Simulation summary

| compound | symmetry | system | theory | remark | ¹⁷O Fermi contact term [MHz] | ¹⁷O dipolar hyperfine coupling T (A∥ = a_iso + 2T) [MHz] |
|---|---|---|---|---|---|---|
| alpha-quartz SiO2 | P3221 | N on O's site next to P on Si's site, charge +1, spin 1/2, about C1 symmetry, nucleus: O with 2 Si at 1.60 to 1.62 Å, 2.7 Å from the atom with the most spin | r2SCAN on HSE06 geometries | in a test radical the isotropic part was over 25% off the all-electron value | -2.28 | -3.45 |
| monoclinic hafnium dioxide | - | nitrogen–vacancy complex (NO–VO), charge 0, spin 1/2, on the O site with 4 Hf at a mean 2.20 Å and the O site with 3 Hf at a mean 2.08 Å, about C1 symmetry, nucleus: O with 3 Hf at 2.05 to 2.12 Å, 3.62 Å from the atom with the most spin | r2SCAN on HSE06 geometries | in a test radical the isotropic part was over 25% off the all-electron value | -13.0 | -3.36 |